First-principles data

- CsMnBr3 in P6_3/mmc, no. 194: LAK ΔH_f -1.65 eV/atom
- antifluorite Rb2S in Fm-3m, on the r2SCAN+rVV10 structure: AFQMC energy required to separate the solid into free neutral atoms 2.77 eV/atom [experiment: cohesive energy 189 kcal/mol (antifluorite)]